{"formula": "amorphous HfO2", "case": "one He atom, at one cell's lowest site, centred 2.57 Å from the nearest atom of the undisturbed glass, closest contact He to O 2.60 Å, at rest", "xc": "r2SCAN+rVV10", "remark": "a learned potential made the glass", "net Bader charge of the helium atom [e]": -0.02, "maximum host-atom displacement [Å]": 0.03, "glass strain energy [eV]": 0.00}